Computed values

| Crystal | Functional | Result |
|---|---|---|
| Al(C2H5)2Cp adsorbed on Al/Rh-terminated RhAl(110) | rev-vdW-DF2 | shortest interfacial Al–Rh bond, adsorbate Al to surface Rh 2.50 Å; minimum Al-Al bond length between adsorbate and surface 2.61 Å; shortest interfacial C–Rh bond, adsorbate C to surface Rh 2.25 Å; shortest interfacial C–Al bond, adsorbate C to surface Al 2.29 Å; max. Al-C bond length (adsorbate) 2.27 Å; d_max(C-C) within the adsorbate 1.53 Å |
| Al(CH3)Cl2_ads on rhodium (111) | rev-vdW-DF2 | shortest interfacial Al–Rh bond, adsorbate Al to surface Rh 2.47 Å; shortest interfacial Cl–Rh bond, adsorbate Cl to surface Rh 2.44 Å; intramolecular Al–C bond length of the adsorbed species 1.96 Å; intramolecular C–H bond length of the adsorbed species 1.10 Å; intramolecular Al–Cl bond length of the adsorbed species 2.28 Å |